{"formula": "B-Nb2O5", "case": "La(Nb) defect", "xc": "r2SCAN", "remark": "this charge state isn't settled", "Bader charge of the La atom (defect charge +4) [e]": 2.27}